## ordered In0.5Al0.5Sb (space group I-42d, #122), temperature: 300, bands: hse06, carriers: electrons, doping: 19
AMSET without the carriers' screening of phonons (r²SCAN's bands fitted to HSE06's, with spin-orbit coupling) results
Fröhlich scattering fraction for electrons in the impurity-free crystal at room temperature: 90 %
electron POP scattering rate at room temperature (undoped crystal): 4.3 per ps
thermoelectric power from AMSET for 10¹⁹ electrons/cm³ at room temperature: -141 uV/K

## Co3RhSn3Ge3Te6 (space group R3, #146)
AMSET without the carriers' screening of phonons (r²SCAN's bands fitted to HSE06's, with spin-orbit coupling) results
Fröhlich scattering fraction for electrons in the impurity-free crystal at room temperature: 91 %
n-type power factor anisotropy at room temperature (AMSET, best-axis peak over worst-axis value at the same doping): 1.1
peak n-type thermoelectric power factor S²σ at room temperature along the most favorable axis, from AMSET: 31.2 μW/(cm K²)
AMSET n-type conductivity at room temperature for n = 10¹⁹ cm⁻³: 82 S/cm
electron mobility at n = 10¹⁹ cm⁻³ and 300 K (AMSET): 51 cm2/V·s